V8Mn5Al3 (R3m, No. 160) was studied in r2SCAN meta-GGA, where its largest atomic moment equals 3.15 μB, its magnetisation equals 0.59 T and its size of the spin polarisation at Fermi level equals 23 %.

Within r2SCAN meta-GGA, MgNi3P2 (Amm2, No. 38) is found to have a shear modulus of 47 GPa and a Young's modulus of 127 GPa.

Ta5B3 (I4/mcm, No. 140) was studied in r2SCAN meta-GGA, where its energy of formation equals -0.60 eV per atom.

SrC2 (R-3m, No. 166) was studied in r2SCAN meta-GGA, where its energy of formation equals 0.26 eV per atom. Measurements on SrC2 (tetragonal, I4/mmm) find a formation enthalpy of -84.5 kJ/mol, or -0.292 eV/atom (298 K).

Within r²SCAN+U, HfV4O6 (Pnma, No. 62) is found to have a shear modulus of 88 GPa and a Young's modulus of 225 GPa.

Within r2SCAN meta-GGA, the Zn3Fe2SiS8(101) surface (P-4, No. 81) is found to have a surface energy of 0.64 J/m².

Co7TaO12 (R3, No. 146) was studied in r²SCAN+U, where its density equals 6.72 g/cm³.

Within r²SCAN+rVV10, SnNb2O5 (P21/c) is found to have a density of 5.80 g/cm³, an energy above competing phases of 56 meV/atom, a cohesive energy of 6.42 eV/atom and a states at Fermi level of 0.17 per eV per atom.